Computed values

HSE predicts that Si on the La site in rhombohedral lanthanum aluminate has a distance from the Si atom to its nearest neighbour, O (charge +1) of 1.71 Å, a displacement of the Si atom from the lattice site (charge +1) of 1.27 Å, a distance from the Si atom to its nearest neighbour, O (charge -1) of 1.82 Å and a displacement of the Si atom from the lattice site (charge -1) of 0.79 Å.